{"compound": "Ag(C₂H₄NO₂)(H₂O)₃(aq) = Ag(C₂H₄NO₂)(OH)⁻ + 2 H₂O + H⁺", "system": "ligand, in any protonation state: glycinate", "method": "LC-ωPBE-D3(BJ)/SMD//B3LYP-D4 with no outer waters and a literature proton hydration energy", "remark": "the same calculation in ωB97M-V/SMD missed its lab check; the method's mean absolute error on like measurements is 4.1 log units", "pKa (25 °C)": 10.4}
{"compound": "ionization equilibrium [Ba(NO₃)(H₂O)₈]⁺ ⇌ H⁺ + [Ba(NO₃)(OH)(H₂O)₇] in aqueous media", "system": "ligand, in any protonation state: nitrate", "method": "ωB97M-V/C-PCM//B3LYP-D4 with no outer waters and a literature proton hydration energy", "remark": "the same calculation in ωB97M-V/SMD missed its lab check", "pKa (25 °C)": 15.4}
{"compound": "the aqueous equilibrium [Co(C3H2O4)(H2O)4]⁺ ⇌ [Co(C3H2O4)(OH)(H2O)3] + H⁺", "system": "ligand, in any protonation state: malonate", "method": "ωB97M-V/SMD//B3LYP-D4 with 12 explicit outer waters", "remark": "this method missed its lab check; the method's mean absolute error on like measurements is 1.6 log units; a structure keeps a stray imaginary mode", "pKa (25 °C)": 5.5, "ΔG°_rxn(25 °C) [kJ mol⁻¹]": 31.7}
{"compound": "ionization equilibrium [Co(SO₄)(H₂O)₅]⁺ ⇌ H⁺ + [Co(SO₄)(OH)(H₂O)₄] in aqueous media", "system": "ligand, in any protonation state: sulfate", "method": "PBE0-D3(BJ)/SMD//B3LYP-D4 with 12 explicit outer waters", "remark": "the same calculation in ωB97M-V/SMD missed its lab check; the method's mean absolute error on like measurements is 2.2 log units", "pKa (25 °C)": 4.1}